Within transition-state theory on r2SCAN+rVV10, the reaction O-H* + Si(OEt)4 → O-Si(OEt)3* + EtOH (first ligand exchange) on α-cristobalite SiO2(101) surface with a single-silanol density of 4.9 nm⁻² (1.63 nm² simulation cell) (remark: this method missed its lab check on barriers) is found to have a lg(k/s⁻¹), adsorbed state → TS, at 100 °C of -3.9, a lg(k/s⁻¹), adsorbed state → TS, at 200 °C of -0.4, a lg(k/s⁻¹), adsorbed state → TS, at 300 °C of 1.8 and a lg(k/s⁻¹), adsorbed state → TS, at 400 °C of 3.4.

The reaction NH3(g) → NH2* + H* (dissociative adsorption) at two neighbouring atoms of a step's edge (bare Si and bare Si) on H-covered Si(001)-(2×1) with unrebonded SB step edges, apart from the reacting sites (4.73 nm² simulation cell) was studied in transition-state theory on r2SCAN+rVV10 (remark: this method missed its lab check on barriers; a spin crossing wasn't calculated), where its lg(k/s⁻¹), adsorbed state → TS, at 400 °C equals 10.7, its lg(k/s⁻¹), adsorbed state → TS, at 600 °C equals 11.2, its lg(k/s⁻¹), adsorbed state → TS, at 800 °C equals 11.5 and its lg(k/s⁻¹), adsorbed state → TS, at 1000 °C equals 11.7.

The reaction Ge2H6(g) → GeH3* + GeH3* (dissociative adsorption; the two halves go to facing atoms of two dimer rows) at whichever two nearby dimer atoms give the lowest path (bare Ge and bare Ge) on clean Ge-terminated Si(001)-(2×1) (2.36 nm² simulation cell) was studied in transition-state theory on r2SCAN+rVV10 (remark: this method missed its lab check on barriers), where its lg(k/s⁻¹), adsorbed state → TS, at 800 °C equals 9.3 and its lg(k/s⁻¹), adsorbed state → TS, at 1000 °C equals 9.8.